Computed values

clean (0001)-oriented α-Al2O3 surface, Se atom (in HSe; bonded to H, and to Al of the surface) of reacted H2Se (split into HSe (on Al) and H (on O)), surface coverage 0.73 nm⁻² by r2SCAN ΔSCF on r2SCAN+rVV10 geometries (remark: not checked against measurements; other products may be lower) => Se 3d5/2 CLS relative to Se coordinated to 2 H in an isolated H2Se molecule -3.05 eV, initial-state Se 3d5/2 chemical shift referenced to Se bonded to 2 H atoms in the free H2Se molecule -1.56 eV, final-state component ΔE_final of the Se 3d5/2 shift from Se bonded to 2 H in H2Se gas -1.49 eV